Simulation summary

| crystal | symmetry | system | method | result |
|---|---|---|---|---|
| SrSbAsO₆ | P312, No. 149 | - | r²SCAN+rVV10 | mean atomic volume 13 Å³ per atom |
| GaFe₂Mn | Immm, No. 71 | (100) surface plane, thickness t = 8.8 Å | HSE | work function Φ 3.7 eV |